Task: estimate the HISS result for Fe3Ga2Si4 (space group Cmcm) (on the lattice of Fe3Al2Si4).
Answer: density of states within about 0.4 eV of the Fermi level 0.117 states/eV per atom

Task: estimate the PBEsol result for RbCoGaF6 (space group P312).
Answer: volume 16.2 Å³/atom

Q: What does MACE-MPA-0 (machine-learned potential) give for CaSnTeO6 (space group P312) (+3% uniaxial strain along [1-100])?
A: The volume is 14.1 Å³/atom.

Task: estimate the SCAN+rVV10 result for WAsBi (space group I4/mmm) (remark: doubtful: it includes the strain energy of another functional's geometry).
Answer: energy of formation 0.17 eV/atom

Task: estimate the vdW-DF-cx result for Lu2IrCrO8 (space group Cmmm).
Answer: net moment 0.22 μB/atom

Task: estimate the PBEsol result for CsFeF₆ (space group R-3m).
Answer: net moment 0.38 μB/atom

Q: What does r2SCAN give for an ultrathin sheet of Bi₂O₂ClBr (both in-plane lattice constants changed by +1%)?
A: The electron affinity is 4.81 eV.

Q: What does r2SCAN give for Zr2InB (space group R-3m)?
A: The density of states within about 0.2 eV of the Fermi level is 0.529 states/eV per atom and the mean Fermi velocity is 4.628 10⁵ m/s.

Q: What does MACE-MPA-0+D3(BJ) (machine-learned potential) give for Ga₇P₅As₂ (space group I-4m2)?
A: The energy of formation is -0.38 eV/atom.

Q: What does B3PW91 give for BaCdBiF (space group P4/nmm)?
A: The volume is 27.4 Å³/atom.

Task: estimate the OFR2 result for HfPd₇ (space group Fm-3m) (P = 4.5 GPa).
Answer: density of states within about 0.2 eV of the Fermi level 0.871 states/eV per atom

Task: estimate the PBEsol result for VRe₇ (space group P4/mmm) (in the unit cell of VW₇).
Answer: density of states within about 0.2 eV of the Fermi level 0.966 states/eV per atom, shear modulus (Hill average) 103.7 GPa, Young's modulus (Hill average) 276.2 GPa, elastic constant C11 430.4 GPa, elastic constant C12 157.2 GPa and elastic constant C13 232.7 GPa